H-terminated Ge(111) (one H per top Ge atom) with 4.8 H per nm² replaced by Cl (A = 1.25 nm² per surface cell) was studied in rev-vdW-DF2//r2SCAN+rVV10 (remark: r2SCAN+rVV10 missed its lab check on level shifts), where its change in the vacuum level from the unmodified surface, with potentials aligned deep in the slab equals 1.29 eV.